We ran r2SCAN meta-GGA on Sc4Ni3Cu2 (C2/m) and found that its interband part of Im ε(ω) at a photon energy of 3 eV is 12 and its interband part of Im ε(ω) at a photon energy of 5 eV is 8.0.